DFT results

r2SCAN + Landauer transport run on Mn at the Σ19 (331)[1-10] symmetric tilt grain boundary in fcc Cu, substituting for Cu, 0.9 solute atoms per nm² (remark: this method missed its lab check on pure metals' clean boundaries; the functionals differ widely on the added resistance; what a magnetic solute adds depends strongly on the functional; may not be converged) finished: specific resistance of one spin channel alone (spin up) = 0.502 fΩ m², specific resistance of one spin channel alone (spin down) = 0.597 fΩ m²
PBEsol + Landauer transport run on Mn at the Σ9 (114)[1-10] symmetric tilt grain boundary in fcc Ir, substituting for Ir, 3.19 solute atoms per nm² (remark: the same calculation in r2SCAN missed its lab check on pure metals' clean boundaries; a lower structure may exist; what a magnetic solute adds depends strongly on the functional; may not be converged) finished: specific resistance of one spin channel alone (spin up) = 1.24 fΩ m², specific resistance of one spin channel alone (spin down) = 1.26 fΩ m²